First-principles data

compound, system, functional, remark, energy relative to the rutile phase [meV per formula unit]
anatase TiO2 co-doped with 1 Y substituting for Ti and 1 interstitial H per 16 formula units, "lowest in energy of the arrangements tried, cell shape and volume relaxed", HSE06 on r2SCAN+rVV10 geometries, the same calculation in r2SCAN+rVV10 missed its lab check; the rutile cell can't hold a distortion that may lower it; these methods wrongly put other TiO2 phases below rutile, -80.8
8-formula-unit cell of brookite TiO2 with 4 Sn substituted for Ti, "single quasirandom atomic arrangement, relaxed to σij = 0", LDA, the same calculation in r2SCAN+rVV10 missed its lab check; these methods wrongly put other TiO2 phases below rutile; the brookite cell's phonons weren't tested, 65.3